Calculated properties

Calculations on C-site Hf (Hf(C)) in 3C-SiC (charge state 0, optimized geometry with off-center Hf, similar to an interstitial-vacancy complex) with HSE06 (partly with r2SCAN force constants) + T-matrix (remark: not checked against measurements; from a small supercell, whose images affect the defect strongly) yield a minimum resonant phonon-scattering frequency, sharp or broad, from the phase shifts δ(ω) of 3.2 THz. Calculations on Ga-site Na (Na(Ga)) in beta-Ga2O3 (charge-neutral, on the Ga(oct) sublattice) with r2SCAN + T-matrix (remark: not checked against measurements; rough, as an atom is too loosely held to be harmonic) yield a minimum resonant phonon-scattering frequency, sharp or broad, from the phase shifts δ(ω) of 0.87 THz.